Computed values

## KZnPuSe3 (Cmcm)
r2SCAN+rVV10 results
formation energy: -1.48 eV/atom

## Cu3Ag (P-1)
DFT-r2SCAN results
formation energy: 0.10 eV/atom

## Pt$_{5}$Rh$_{5}$Ru$_{2}$ (#12)
DFT-r2SCAN results
formation energy: -0.01 eV/atom

## AmZn$_{5}$ (#191)
DFT-r2SCAN results
formation energy: -0.26 eV/atom

## La$_{2}$NiO$_{12}$Ra$_{2}$W$_{2}$ (#166)
r2SCAN+U results
formation energy: -2.87 eV/atom

## Sc$_{5}$Sn (#65)
DFT-r2SCAN results
formation energy: -0.30 eV/atom

## TbCoH4 (Cmcm)
DFT-r2SCAN results
formation energy: -0.54 eV/atom

## Ir$_{2}$NpSi$_{2}$ (#129)
DFT-r2SCAN results
formation energy: -1.03 eV/atom

## ω-Nb (#191)
DFT-r2SCAN results
formation energy: 0.19 eV/atom

## CdO$_{4}$Rb$_{6}$ (#186)
DFT-r2SCAN results
formation energy: -1.18 eV/atom

## RbSbSeS (P-1)
r2SCAN+rVV10 results
formation energy: -0.83 eV/atom

## Cu2Au6Al (Fmmm)
DFT-r2SCAN results
formation energy: -0.15 eV/atom

## TiPd4Au4 (I4/mmm)
DFT-r2SCAN results
formation energy: -0.35 eV/atom

## Sm2Te5 (Cmcm)
r2SCAN+rVV10 results
formation energy: -1.29 eV/atom

## B$_{2}$Pd$_{13}$Y$_{3}$ (#191)
DFT-r2SCAN results
formation energy: -0.60 eV/atom

## Yb2BeSi2O7 (P-421m)
DFT-r2SCAN results
formation energy: -3.16 eV/atom